DFT results

Crystal; Space group; Case; Method; Remark; Result; lab value
tetragonal Sr2TiRuO6; P4/mmm, No. 123; uniaxially strained by +3% along [100]; DFT-PBE; -; "cell length c 3.869 angstrom; ρ 5.611 g/cm^3; mean distance to the closest neighbouring atom 2.124 angstrom; shortest bond length from O to its first coordination sphere 1.934 angstrom; largest O–ligand distance in the first coordination shell 2.024 angstrom; average transverse strain -0.751 %"; -
cubic Ge3N4; I-43d, No. 220; -; DFT (LDA); -; ΔE_f -0.29 eV/atom; Ge3N4 (phase not stated): formation enthalpy -15.7 kcal/mol (298 K)
orthorhombic Bi2FeAlO6; Pmm2, No. 25; biaxially strained by +2% in the (001) plane, cell otherwise fixed; rev-vdW-DF2; not the ground state; magnetic moment 0.50 μB/atom; -
TaV2N3; Cm; -; MACE-MPA-0 (machine-learned potential); -; ΔE_f -0.96 eV/atom; -